indium aluminum oxide (InAlO<sub>3</sub>) (No. 161), under biaxial strain of +0.5% in the (0001) plane / PBE0@PBE / computed minimum direct energy gap: 4.478 eV
GeSn3O8 (C2/m) / DFT-PBEsol / mean Sn-site bond distance (CN = 6): 2.062 Å
lead niobium tin oxide (Pb<sub>2</sub>NbSnO<sub>6</sub>) (No. 123) / DFT (LDA) / electronic DOS in a window of about ±0.2 eV centered on the Fermi energy: 0.341 states/eV per atom
BiSb3Te6 (Cm), +2% biaxial strain in the (001) plane / PBE+D3(BJ) / volume: 31.7 Å^3/atom
gallium aluminum nitride (GaAlN<sub>2</sub>) (No. 156), biaxially strained by +2% in the (0001) plane, cell otherwise fixed / PET-MAD-S 1.6 (machine-learned potential) / strain energy: 12.76 meV per atom / mean in-plane stress σ<sub>∥</sub> (positive = tensile): 9.012 GPa
WAl3 (I4/mmm) / DFT-PBE / volume: 15.2 Å^3/atom
copper indium scandium oxide (Cu<sub>2</sub>InScO<sub>4</sub>) (No. 12) / AM05+U (remark: doubtful) / reciprocal of the direction-averaged inverse hole effective mass: 2.646 m₀
bayerite H3AlO3 (P21/c), -3% biaxial strain in the (100) plane / PBE0@PBE / computed band gap: 8.51 eV